DFT results

* the aqueous cleavage of the Si-O bond of SiH2(SiH3)-OH (a cluster model of silicon) by F⁻, 3 further explicit waters, etchant at 1 mol/L, associative path: ωB97M-V/SMD//B3LYP-D4 (remark: this method missed its lab check; the change with temperature is unreliable; rough, as its top isn't a saddle) effective activation Gibbs energy at 80 °C (maximum rise above the lowest preceding minimum, reactants included) 92.4 kJ/mol, log10(k_Eyring/s⁻¹) per bond at 80 °C with 1 mol/L etchant -0.8
* LaScO3 in its perovskite form, P21/m phase, (001) film, biaxial strain of +2%, a ≤ b in pseudocubic notation: r2SCAN+rVV10 (remark: this method missed its lab check; r2SCAN+rVV10 missed a lab check of how strain shifts anatase's soft mode) soft-mode frequency (E ∥ a) 128 cm^-1, soft-mode frequency ωs in the b direction 151 cm^-1, soft phonon frequency for polarization along c 151 cm^-1, proportion of the ionic dielectric response along a arising from the soft phonon 0.57, ratio of the soft-mode dielectric strength to the ionic permittivity along b 0.43, soft-mode fraction of the ionic dielectric tensor component ε_ion,cc 0.16
* monoclinic (P21/c) ZrO2 with Y on 6.25% of the cation sites and compensating vacancies on 1.56% of the O sites, clamped to the polar phase's (001) plane at +3% biaxial strain, in its own lowest orientation, one quasi-random Zr30Y2O63 cell: r2SCAN+rVV10 (remark: not checked against measurements) pseudocubic lattice parameter, shortest axis 5.141 Å, intermediate-length cell edge in the pseudocubic setting 5.229 Å, largest pseudocubic lattice parameter 5.439 Å
* MoO2Cl2 adsorbed on Mo(110) already carrying 10.7 O adatoms per square nanometre, simulation cell of 1.12 nm² in the surface plane: r2SCAN+rVV10//rev-vdW-DF2 (remark: the same calculation in rev-vdW-DF2 missed its lab check on clean surfaces; the layer rearranges into a higher form than its reference, and a lower one may exist; an adsorbed state may be short-lived; it may split as it lands; the layer has a lower arrangement that the search missed) adsorbate binding energy (negative = attractive) -3.42 eV, coverage-induced change in adsorption energy from the clean surface (positive if weaker) 2.15 eV
* alpha-gallium oxide in R-3c, Ni(Ga) center: DD-RSH-CAM (remark: the carriers may be the host's own; a charge may not be stable; a further charge may be stable; this method missed its lab check) highest thermodynamically stable charge state 3 e
* the reaction CH2NH* → CHNH* + H* on Al-terminated Al3Ti(110): harmonic transition-state theory on r2SCAN+rVV10//rev-vdW-DF2 (remark: the same calculation in rev-vdW-DF2 missed its lab check on barriers) 200 °C forward rate constant, log10(k/s⁻¹) 7.6, 300 °C forward rate constant, log10(k/s⁻¹) 8.5, 400 °C forward rate constant, log10(k/s⁻¹) 9.2, log10 of the reverse rate coefficient in s⁻¹ per surface site at 300 °C, for unit coverages of the reacting species 10.1, log10 of the probability of reaction per surface impingement from the gas at 300 °C 0.0
* aqueous conversion of [FeF(H2O)5]⁺ (octahedral, quintet) to [FeF(H2O)4]⁺ (trigonal bipyramidal, quintet), balanced with H2O(l): ωB97M-V/SMD//B3LYP-D4 with no outer waters (remark: not checked against measurements) ΔG°(25 °C) 11.4 kJ/mol
* NH2/GaN(10-10) adsorption system with a bare substrate, associative (non-dissociative) adsorption at 1.01 nm⁻²: HSE06-D3//r2SCAN+rVV10 (remark: not checked against measurements) electronic adsorption energy ΔE_ads, exothermic negative -2.11 eV